DFT results

We ran rev-vdW-DF2//r2SCAN+rVV10 on HCl on 1 ML F-capped Si(111) (one F atop each top Si) (molecular adsorbate, areal density 0.87 nm⁻²) (remark: not checked against measurements; an idealized termination) and found that its adsorption energy, negative when adsorption is favourable is -0.10 eV. We ran RPA@PBEsol//r2SCAN+rVV10 on CH<sub>4</sub> adsorbed on the hydroxylated α-Al<sub>2</sub>O<sub>3</sub> (0001) surface (15.3 bridging OH nm⁻²) (molecular adsorbate, areal density 0.73 nm⁻²) (remark: not checked against measurements) and found that its adsorption energy, negative when adsorption is favourable is -0.10 eV. When atomic F adsorbed on Si-terminated tetragonal MoSi2(112) precovered with 12.1 F per nm² (simulation cell of 1.24 nm² in the surface plane) is calculated with r2SCAN+rVV10//rev-vdW-DF2 (remark: the same calculation in rev-vdW-DF2 missed its lab check on clean surfaces; the surface itself rearranges; the layer rearranges into a higher form than its reference, and a lower one may exist; may include a further rebuilding of the surface), the surface binding energy of the adsorbate, E<sub>b</sub> (negative if bound) is -4.61 eV and the E<sub>ads</sub> − E<sub>ads</sub>(clean surface), positive if weaker is 0.94 eV. We ran RPBE//rev-vdW-DF2 on the CHCCHCHCHO adsorbate on Mo(110) (remark: the same calculation in rev-vdW-DF2 missed its lab check) and found that its surface binding energy of the adsorbate, E<sub>b</sub> (negative if bound) is -4.40 eV and its formation energy w.r.t. CH<sub>4</sub>(g) + H<sub>2</sub>O(g) + H<sub>2</sub>(g) is 5.10 eV. We ran RPBE//rev-vdW-DF2 on the O<sub>3</sub> adsorbate on Ru(10-15) (remark: the same calculation in rev-vdW-DF2 missed its lab check; some starts fell apart, so it may be short-lived) and found that its surface binding energy of the adsorbate, E<sub>b</sub> (negative if bound) is -3.33 eV and its energy of formation from H<sub>2</sub>O(g) and H<sub>2</sub>(g) is 5.23 eV. When CHF<sub>3</sub>/α-cristobalite SiO<sub>2</sub>(101), single-silanol density 4.9 nm⁻² (molecular adsorbate, areal density 0.61 nm⁻²) is calculated with rev-vdW-DF2//r2SCAN+rVV10 (remark: the same calculation in r2SCAN+rVV10 missed its lab check), the adsorption energy, negative when adsorption is favourable is -0.25 eV. We ran RPBE-D3//r2SCAN+rVV10 on Ta(NMe2)5 adsorbed on fluorinated monoclinic HfO2(001), with 7.6 bridging F per nm² (coverage 0.95 per nm², intact) (remark: not checked against measurements; one of several forms of this termination; the surface is metastable, as it has a lower form) and found that its adsorption energy, negative when adsorption is favourable is -1.02 eV. When RuCp2 adsorbed on TiN(111), with a full layer of O in the places of the next N (coverage 1.08 per nm², intact) is calculated with vdW-DF2 (remark: not checked against measurements; an idealized termination; a bond of the surface opens), the adsorption energy, negative when adsorption is favourable is -1.09 eV. When iPrOH adsorbed on bare C54-TiSi2(001) (molecular adsorbate, areal density 0.64 nm⁻²) is calculated with rev-vdW-DF2 (remark: not checked against measurements; the thin slab distorts; the surface is metastable, as it has a lower form), the adsorption energy, negative when adsorption is favourable is -1.23 eV. When InMe3 adsorbed on θ-TaN(0001), with a full layer of NH in the places of the next N (molecular adsorbate, areal density 1.12 nm⁻²) is calculated with rev-vdW-DF2 (remark: not checked against measurements; an idealized termination), the adsorption energy, negative when adsorption is favourable is -0.56 eV. We ran r2SCAN+rVV10 on SiH<sub>3</sub>(NiPr<sub>2</sub>) adsorbate on non-crystalline InGaZnO<sub>4</sub> with an areal density of 6.9 OH groups per nm² (molecular adsorbate, areal density 0.86 nm⁻²) (remark: not checked against measurements; one small patch, and a learned potential made the glass; the surface is metastable, as it has a lower form) and found that its adsorption energy, negative when adsorption is favourable is -0.96 eV. We ran RPBE-D3//r2SCAN+rVV10 on the GaN(10-10) surface bearing one OH per topmost Ga and one H per topmost N plus adsorbed atomic chlorine (coverage of 1.01 nm⁻²) (remark: not checked against measurements) and found that its adsorption energy, negative when adsorption is favourable is -0.88 eV and its E<sub>ads</sub> (vs. ½ Cl<sub>2</sub>) is 0.41 eV.